Calculated properties

Crystal & Case & Functional & Remark & Result \\
\hline
acac adsorbed on Al-terminated RuAl(100) precovered with 7.4 Al per nm² & 1.61 nm² cell, acac: acetylacetonate & RPBE//rev-vdW-DF2 & the same calculation in rev-vdW-DF2 missed its lab check on clean surfaces & reaction energy to form it from the gases CH4, H2O and H2 4.73 eV \\
NH2NH adsorbed on CO-precovered Mo(110) with 7.1 CO per nm² & lateral cell area: 1.12 nm² & r²SCAN+rVV10//rev-vdW-DF2 & the same calculation in rev-vdW-DF2 missed its lab check on clean surfaces & formation energy w.r.t. NH3(g) + H2(g) -0.59 eV; adsorption energy penalty vs. the clean surface (positive = weaker binding) -0.24 eV \\
F dopant at the O site of amorphous Ga-Zn-O with cation ratio Ga:Zn = 1:1 & in place of an O atom that was bonded to Ga at 1.83 and 1.84 Å and Zn at 1.98 Å, Fermi level at the bottom of the conduction band, with 1/2 F2 and 1/2 O2 as references & HISS & a learned potential made the glass; not checked against measurements; one site in one model; includes a lasting rearrangement of the glass & E^f (q = +1) 0.89 eV \\
H interstitial near the interface of pseudomorphic Al0.5Ga0.5N with GaN(0001) & 2.4 Å into the Al0.5Ga0.5N from interface 1, the Ga face, (0001), of GaN against Al0.5Ga0.5N, bonded to 1 N at charge +1, bonded to 1 Al + 2 Ga at charge -1, Fermi level at the VBM of GaN, against H2 molecules & DFT-HSE06 & one site in one model; not checked against measurements & defect formation energy E_f for q = +1 -0.58 eV; defect formation energy E_f for q = 0 2.98 eV; defect formation energy E_f for q = -1 4.84 eV \\